Calculated properties

crystal	system	method	remark	initial-state Ga 1s core-level binding energy shift relative to the Ga average in the defect-free film [eV]	initial-state Ga 1s core-level shift (CLS) from the same atom's binding energy in the pristine structure [eV]
amorphous In-Ga-Zn oxide (In:Ga:Zn = 1:2:1)	Ga atom (neighbours O at 1.85, 1.96, 1.97 and 2.19 Å; H at 1.60 Å; nearest metal Ga at 3.04 Å; 1.6 Å from the defect) at interstitial H (charge -1; as H on metal; nearest metals Ga at 1.6 Å, Zn at 2.1 Å, In at 2.8 Å, Zn at 3.0 Å and Zn at 3.2 Å)	r2SCAN meta-GGA	not checked against measurements; a learned potential made the glass; usually not the lowest form at this charge; without the cell's charged background, about 0.2 eV higher per unit of positive charge; with the core hole its sign may differ	-0.13	-0.35